Simulation summary

With transition-state theory on RPBE//r2SCAN+rVV10, we obtain for the etch step (*Si)3Si(OH) + H2O(g) + H2O(g) → (*Si)2Si(OH)2 + *SiH + H2O(g) (H2O breaking the Si-Si back bond, with a second H2O as the proton's relay) on (111) surface of silicon with every outermost atom terminated by a single hydrogen atom (1.15 nm² cell) (remark: r2SCAN+rVV10 missed its lab check on barriers) a log₁₀[k(25 °C)/s⁻¹] for reaction from the adsorbed complex of -36.7 and a log₁₀[k(250 °C)/s⁻¹] for reaction from the adsorbed complex of -16.5.